First-principles data

Compound; Symmetry; System; Method; Result
NbTa₂C₂Si; I4mm; -; PBE; "lattice parameter along the a axis 3.093 Å; cell length c 17.76 Å; ρ 9.909 g/cc; avg. NN distance r_NN 2.267 Å; shortest nearest-neighbor distance 2.150 Å"
NbLiF₆; R3̄; Mo at the Nb position (MoNb), 1 of 4 replaced; PBEsol; "lattice parameter along the a axis 5.514 Å; cell length c 13.49 Å; average distance from the dopant site to its 6 nearest neighbors 1.888 Å; relative variation of the volume per atom -0.149 %"
BeSiCO; Pmm2; N at the C position (NC), 1 of 8 replaced; PBEsol; "lattice parameter along the a axis 2.980 Å; length of lattice vector b 2.995 Å; cell length c 3.968 Å; average distance from the dopant site to its 4 nearest neighbors 1.759 Å; relative variation of the volume per atom -0.654 %"
Ga3AlN2P2; Cm; S substituting for N (next to 4 Ga), 1 in 8; r2SCAN; "lattice parameter along the a axis 11.74 Å; length of lattice vector b 3.600 Å; cell length c 6.129 Å; average distance from the dopant site to its 4 nearest neighbors 2.395 Å; relative variation of the volume per atom 4.015 %"
CsSeO₄; I4₁/amd; -; PBEsol; "lattice parameter along the a axis 5.714 Å; cell length c 14.60 Å; ρ 3.846 g/cc; avg. NN distance r_NN 1.897 Å; shortest nearest-neighbor distance 1.658 Å"
Mo₂S₃Se; P2₁/m; Cl at the Se position (ClSe), 1 of 4 replaced; r2SCAN+D3(BJ); "lattice parameter along the a axis 5.545 Å; length of lattice vector b 3.197 Å; cell length c 12.49 Å; average distance from the dopant site to its 3 nearest neighbors 2.530 Å; relative variation of the volume per atom -0.578 %"
Rh3Pb2S2; R-3m; P substituting for S, 1 in 8; r2SCAN; "lattice parameter along the a axis 5.738 Å; cell length c 14.00 Å; average distance from the dopant site to its 3 nearest neighbors 2.277 Å; relative variation of the volume per atom -0.313 %"
Ta₄ZrC₅; R3̄m; W at the Ta position (WTa) (site 2 of 2), with 25% tungsten; PBE; "lattice parameter along the a axis 3.182 Å; cell length c 38.98 Å; average distance from the dopant site to its 6 nearest neighbors 2.211 Å; relative variation of the volume per atom -1.329 %"